DFT results

Compound; Case; Method; Remark; Quadrupole coupling C_Q of ¹⁷O [MHz]; Field-gradient asymmetry η
a-InGaZnO₄ model prepared by cooling at 270 K/ps; O atom (bonded to 2 In and 1 Ga at 1.84 to 2.21 Å), defect-free quenched configuration #2; r2SCAN; "such values missed their lab check; a learned potential made the glass"; 3.29; 0.57